- gas-phase dissociation SnCl2(NHMe2)⁺ → SnCl2⁺ + HNMe2: ωB97M-V//ωB97X-D3(BJ) (remark: not checked against measurements) dissociation energy at 0 K 2.62 eV
- formation of the Cl⁺ fragment ion from gaseous TaCl2(NH2)⁺ by neutral loss of TaCl(NH2): ωB97M-V//ωB97X-D3(BJ) (remark: not checked against measurements; a ground state's spin is unsure; spin-contaminated) dissociation energy at 0 K 10.87 eV
- gas-phase dissociation N2F4⁻ (in loosely held pieces) → NF2⁻ + NF2, parent molecule: tetrafluorohydrazine: ωB97M-V//ωB97X-D3(BJ) (remark: not checked against measurements) dissociation energy at 0 K 1.77 eV
- gas-phase dissociation GeMe2F⁻ → GeMe2 + F⁻: ωB97M-V//ωB97X-D3(BJ) (remark: not checked against measurements; a structure keeps a stray imaginary mode) dissociation energy at 0 K 2.74 eV
- [AlH3(AsH3)]⁻ (loose complex) → H⁻ + AlH2(AsH3) in the gas phase: ωB97M-V//ωB97X-D3(BJ) (remark: not checked against measurements) dissociation energy at 0 K 3.53 eV
- gas-phase dissociation SiHMe3⁺ → SiMe3 + H⁺: ωB97M-V//ωB97X-D3(BJ) (remark: not checked against measurements) dissociation energy at 0 K 7.88 eV
- the gas-phase dissociation MoH6⁺ (rearranged) → MoH5 + H⁺: ωB97M-V//ωB97X-D3(BJ) (remark: not checked against measurements) dissociation energy at 0 K 8.61 eV
- gas-phase dissociation CuCl(thf)⁺ → CuCl⁺ + THF, thf: tetrahydrofuran: ωB97M-V//ωB97X-D3(BJ) (remark: not checked against measurements; the double hybrid and the other functionals disagree) dissociation energy at 0 K 2.97 eV
- the gas-phase dissociation Mo(CO)3(PF3)⁻ → Mo(CO)3⁻ + PF3: ωB97M-V//ωB97X-D3(BJ) (remark: not checked against measurements) dissociation energy at 0 K 2.06 eV
- formation of the Cl⁺ fragment ion from gaseous NbOCl⁺ by neutral loss of NbO: ωB97M-V//ωB97X-D3(BJ) (remark: not checked against measurements) dissociation energy at 0 K 9.66 eV
- gas-phase dissociation IrCp(CO)(PMe3)⁺ → IrCp(CO)⁺ + PMe3: ωB97M-V//ωB97X-D3(BJ) (remark: not checked against measurements) dissociation energy at 0 K 3.71 eV
- anion dissociation (RhI3⁻ → RhI2⁻ + I, gas phase): ωB97M-V//ωB97X-D3(BJ) (remark: not checked against measurements; unsure, as CCSD(T) disagrees; includes a large, rough spin-orbit shift; a ground state's spin is unsure) dissociation energy at 0 K 1.61 eV